MgN2Zr (I4_1/amd); r2SCAN, quasi-harmonic to first order; thermal expansion along c at 300 K by r2SCAN 13.3 10⁻⁶/K